DFT (PBE) gives TaLuO₄ (P-4m2, #115) a heat of formation of -3.12 eV atom⁻¹.